First-principles data

FeSi2 (iron disilicide) (space group Cmce) by PET-OMat-S (machine-learned potential) → enthalpy of formation -0.43 eV per atom [lab value: formation enthalpy -19.4 kcal/mol (β-lebeauite, 298 K)]
C2PSeZr4 (space group P-6m2) by BEEF-vdW → near-Fermi-level density of states (DOS, window half-width ≈ 0.4 eV) 0.363 states/eV per atom